Calculated properties

With r2SCAN+rVV10//rev-vdW-DF2, we obtain for the MoOF4* + H* → MoOF3* + HF* step on the (110) surface of Mo (remark: this method puts whole depositions too far uphill) a reaction energy with each species adsorbed separately of 1.31 eV.
Calculations on gaseous Sn(SiH3) (name: (silyl)tin) with ωB97M-V//ωB97X-D3(BJ) yield a Sn 5p contribution to the orbital from which the electron is removed in vertical ionisation of 92 %, a H 1s contribution to the orbital from which the electron is removed in vertical ionisation of 4 % and a root-mean-square (RMS) radius of the orbital from which the electron is removed in vertical ionization of 1.9 Å.
With rev-vdW-DF2, we obtain for Au_3/α-cristobalite SiO2(101), F coverage 4.9 per nm² (best structure from the search, no reaction with the substrate) (remark: the same calculation in r2SCAN+rVV10 missed its lab check) a per-atom dissociation energy of the supported cluster into isolated adatoms of 1.21 eV, a reaction energy for cluster(N) → cluster(N−1) + isolated adatom, all adsorbed of 1.20 eV, a formation energy per atom relative to the bulk metal of 1.97 eV and a mean adsorption energy per atom relative to free atoms (positive = exothermic) of 1.40 eV.
Calculations on a boron interstitial defect in hafnon (hafnium orthosilicate) (most stable configuration on the diffusion path) with HSE (remark: not checked against measurements) yield a lowest principal value of the defect elastic dipole, q = +3, Fermi energy at the valence-band maximum (expansion positive) of 3.0 eV, a P2 (principal elastic dipole components ordered P1 ≤ P2 ≤ P3, positive = expansive), q = +3, EF = E_VBM of 8.2 eV and a maximum principal elastic dipole, charge +3, EF − E_VBM = 0 (positive for expansion) of 13.7 eV.